Calculated properties

Crystal & Space group & System & Theory & Remark & Result & measured \\
\hline
orthorhombic CoNiSi₄ & Pmmn & - & r²SCAN & - & density of states within about 0.4 eV of the Fermi energy 0.180 states/eV per atom & - \\
zinc blende Sn₀.₅Ge₀.₅ & - & (110) slab, slab thickness 10.8 Å, H-passivated & GGA-PBEsol & - & ionization energy 4.40 eV & - \\
orthorhombic titanium dioxide (TiO₂) & Pnma & (001) slab, d_slab = 13.5 Å & optB88-vdW & - & calculated band gap 2.65 eV & bulk TiO2 (phase not stated): band gap 3.0 eV (bulk) \\
rhombohedral InGaAl₂O₆ & R3 & - & MACE-MPA-0 (machine-learned potential) & - & elastic stiffness coefficient c44 89.43 GPa & - \\
orthorhombic strontium bromide (SrBr₂) & Pnma & (100) slab, d_slab = 5.8 Å & GGA-PBEsol & doubtful: it includes the strain energy of another functional's geometry & surface energy γ 0.15 J/m2 & - \\
hexagonal AuScO₂ & P6₃/mmc & (101̄0) slab, d_slab = 11.2 Å & WC & - & calculated lowest direct bandgap 2.038 eV & - \\
PtSTe & P63mc & sheet, 5 layers & PBE+D3(BJ) & - & density of states within about 0.2 eV of the Fermi energy 0.524 states/eV per atom & - \\
orthorhombic TiVSi₄ & Amm2 & (010) slab, d_slab = 5.2 Å & PW91 & - & density of states within about 0.2 eV of the Fermi energy 0.734 states/eV per atom & - \\